{"formula": "baddeleyite-type HfO2", "case": "Mg_Hf–Sn_Hf complex, charge -1, spin 1/2, about C1 symmetry, nucleus: Mg with 6 O at 2.01 to 2.25 Å, part of the defect, 2.17 Å from the atom with the most spin", "xc": "DD-PBE0 on HSE06 geometries", "remark": "this charge is never the stable one", "C_Q(²⁵Mg) [MHz]": 4.87, "integrated spin magnetization in the atom's Voronoi volume [electrons]": -0.004}
{"formula": "CF3* → CF2* + F* on Rh(100)", "xc": "RPBE//rev-vdW-DF2", "remark": "not checked against measurements", "reaction energy E_rxn, non-interacting separate adsorbates [eV]": -0.39}
{"formula": "diffusion of the N vacancy along the Σ7 (21-30) twin boundary in WC-type TaN", "xc": "r²SCAN", "remark": "not checked against measurements", "defect formation energy at the boundary minus that of the same defect in bulk TaN [eV]": -2.96}
{"formula": "alpha-quartz SiO2", "sg": "P3221", "case": "S on O's site next to a vacancy of O, charge +1, spin 1/2, about C1 symmetry, nucleus: O with 2 Si at 1.61 to 1.63 Å, 1.63 Å from the atom with the most spin", "xc": "DD-PBE0 on HSE06 geometries", "remark": "this charge is never the stable one", "¹⁷O A_iso [MHz]": -37.5, "¹⁷O dipolar hyperfine coupling T (A∥ = a_iso + 2T) [MHz]": -11.7, "quadrupolar coupling constant χ of oxygen-17 [MHz]": -4.94, "integrated spin magnetization in the atom's Voronoi volume [electrons]": 0.066}
{"formula": "gas-phase ion-pair formation e⁻ + MoCl5(OSiMe3) → MoCl4(OSiMe3)⁺ + Cl⁻ + e⁻", "xc": "ωB97M-V//ωB97X-D3(BJ)", "remark": "not checked against measurements", "thermochemical threshold at 0 K [eV]": 6.11}
{"formula": "amorphous Si3N4 model with F and NH, rearranged, after 1.7 N per square nanometre were each replaced by 3 F", "case": "removal of one surface atom as SiF4(g), lateral cell area of 1.16 nm²", "xc": "r²SCAN+rVV10", "remark": "not checked against measurements; a rebuilt layer, which a real surface needn't reach; an upper bound; one patch of a glass that a learned potential made", "E_removal (easiest site found, any ligands from the surface) [eV]": 3.12}
{"formula": "hydroxylated α-Al2O3(0001) surface with 15.3 bridging OH groups per nm²", "case": "band of the symmetric Hf-O stretch of O bonded to two Al and Hf (mixed with the skeletal bend at Al bonded to six O; bend of OH bonded to two Al and Hf; one mode per cell) at the reacting site before the step O-H* + (O)2HfCl2* → (O)3HfCl* + HCl (earlier: HfCl4 binds at O-H and loses Cl as HCl, then the grafted group loses Cl as HCl to another O-H), lateral cell size 1.4 nm²", "xc": "r²SCAN+rVV10", "average bond length for the stretching mode [Å]": 1.903, "bond-projected interatomic force constant in Cartesian coordinates [eV/Å²]": 24.4, "weight of the assigned motion in the band [%]": 31}
{"formula": "wurtzite AlN", "case": "Ga_Al–Va_N complex, charge -2, spin 1/2, about Cs symmetry, nucleus: Al with 4 N at 1.86 to 1.90 Å, 5.25 Å from the atom with the most spin, mean of 2 alike", "xc": "HSE06", "remark": "the isotropic part lacks core polarization", "²⁷Al isotropic hyperfine coupling constant [MHz]": 26.4, "²⁷Al dipolar hyperfine coupling b (A_∥ = a_iso + 2b) [MHz]": 1.61}
{"formula": "the reaction N2H4* → NH2NH* + H* on Mo(321) precovered with 12.6 NH per nm²", "case": "1.11 nm² cell", "xc": "harmonic transition-state theory on r²SCAN+rVV10//rev-vdW-DF2", "remark": "the same calculation in rev-vdW-DF2 missed its lab check on clean surfaces' barriers", "log10 k_fwd (s⁻¹) at 200 °C": 7.8, "log10 k_fwd (s⁻¹) at 300 °C": 8.7, "log10 k_fwd (s⁻¹) at 400 °C": 9.3, "log10 of the reverse reaction rate per site in s⁻¹ at unit coverages and 300 °C": -3.5}
{"formula": "bixbyite In2O3", "case": "Ga_In–F_i complex, charge 0, spin 1/2, on the In site with 6 O at a mean 2.18 Å, about C1 symmetry, nucleus: In with 6 O at 2.12 to 2.32 Å, 2.32 Å from the atom with the most spin", "xc": "PBEsol on HSE06 geometries", "remark": "the isotropic part lacks core polarization", "Fermi contact hyperfine parameter a of ¹¹⁵In [MHz]": -64.6, "¹¹⁵In anisotropic HF coupling A_aniso (A∥ = A_iso + 2A_aniso) [MHz]": -1.79}
{"formula": "adsorbed COOH on Me-amd-precovered (2.5 nm⁻²) Ir(111)", "case": "1.61 nm² cell, Me-amd: N,N'-dimethylacetamidinate", "xc": "RPBE//rev-vdW-DF2", "remark": "the same calculation in rev-vdW-DF2 missed its lab check on clean surfaces", "formation energy taking H2O(g), CH4(g) and H2(g) as reference states [eV]": 2.21}
{"formula": "(101) surface of rutile (P42/mnm) GeO2", "case": "with H2O at Δμ = -1.5 eV (relative to the free molecule, 0 K), most stable termination located", "xc": "r²SCAN+rVV10", "remark": "not checked against measurements", "water areal density [H2O per nm²]": 4.3}